Computed values

formula; case; theory; remark; log10 of the uptake rate on Co(0001) over that on SiOCH (250 °C); log10 of the uptake rate on Co(0001) over that on SiOCH (350 °C)
bare Co(0001) vs. methylated a-SiO2 as a SiOCH model (2.8 nm⁻² Si-CH3, 1.4 nm⁻² OH); "initial uptake of bis(ethylcyclopentadienyl)ruthenium after the inhibitor 3-hexyne (100 Pa; a layer with a one-molecule gap in each cell wherever it stays), precursor pressure at the surface 10 Pa"; transition-state theory on optB88-vdW//r²SCAN+rVV10 (no better than guessing on published processes); "r2SCAN+rVV10 missed its lab check on sticking probabilities; first steps on ideal surfaces, not a film's selectivity; one patch of a glass that a learned potential made; the slab may have a lower form; this approach missed its lab check on selectivity; uptake on Co(0001) is rough; uptake on SiOCH may be too high"; 9.6; 7.2